Calculations on an In atom (bonded to 5 O; to 6 O without the defect; 2.13 Å from the defect) at an O vacancy (charge 0; the missing O was bonded to 3 In and 1 Ga; nearest metals In at 2.0 Å, In at 2.1 Å, In at 2.1 Å, Ga at 2.3 Å and Ga at 4.0 Å) in amorphous In-Ga oxide (In:Ga = 2:1) with LAK on r²SCAN geometries (remark: such values missed their lab check, which had only other elements; a learned potential made the glass; it may ionize in a larger cell) yield a quadrupole coupling constant C_Q of ¹¹⁵In of -355 MHz.
Calculations on an AbC-AbC-stacked parallel CdBr2 bilayer (atomic planes listed from the bottom, A/B/C for anions and a/b/c for cations) with LDA (remark: not checked against measurements) yield a distance from the top atomic plane of the lower layer to the bottom atomic plane of the upper layer of 3.013 angstrom, an ω_shear (rigid layers) of 13.9 cm-1 and an interlayer breathing mode frequency in the rigid-layer approximation of 26.6 cm-1.